{"formula": "Pb2SSe", "sg": "R-3m", "xc": "DFT-PBE", "average volume per atom [Å3/atom]": 28.5}
{"formula": "ZrSi2N4", "sg": "Pm", "xc": "GFN1-xTB (tight binding)", "average volume per atom [Å3/atom]": 12.7}
{"formula": "GeSiO4", "sg": "P21", "xc": "DFT-PBE", "average volume per atom [Å3/atom]": 15.5}
{"formula": "SrZrAl2Ge2", "sg": "Imm2", "xc": "DFT-PBE", "average volume per atom [Å3/atom]": 21.4}
{"formula": "MgAl7", "sg": "R-3m", "xc": "SevenNet-0 (machine-learned potential)", "remark": "doubtful: it relaxed to a cell whose proportions differ from the given one's by over 8%", "average volume per atom [Å3/atom]": 17.2}
{"formula": "ZrTiO4", "sg": "P21", "xc": "DFT-PBE", "average volume per atom [Å3/atom]": 10.9}
{"formula": "ThPt2Si2", "sg": "P4/nmm", "xc": "SevenNet-l3i5 (machine-learned potential)", "average volume per atom [Å3/atom]": 18.1}
{"formula": "ordered Hf0.5Zr0.5O2", "sg": "Pc", "xc": "SevenNet-0 (machine-learned potential)", "average volume per atom [Å3/atom]": 11.5}